Calculated properties

compound & symmetry & method & formation enthalpy [eV atom⁻¹] \\
\hline
KAlGeO$_4$ & #82 & hybrid DFT (HSE06) & -2.38 \\